| Crystal | Space group | System | Functional | Remark | Result |
|---|---|---|---|---|---|
| ZrPt3Se5Te3 | P3m1 | - | LDA | - | density of states N(E) averaged over approximately EF ± 0.4 eV 0.348 states/eV per atom |
| CdMgTe2 | Pmm2 | Bi incorporated on the Te sublattice (Bi_{Te}) (site 6 of 6), Bi doping level: 16.7% | MN15-L | doubtful | net μ_spin per cell 0.333 μB; largest on-site spin moment 0.150 μB |
| ZnPdLa2 | P21/m | - | rev-vdW-DF2 | doubtful: it includes the strain energy of another functional's geometry | E_form -0.5 eV per atom |
| Hg2SnCs2Te4 | P-1 | neutral vacancy on the Hg sublattice (V_{Hg}), 36-atom supercell | PBEsol | doubtful: a reported test of magnetic order or of stability may not show what is said of it | largest displacement magnitude among host-lattice atoms 1.464 Å |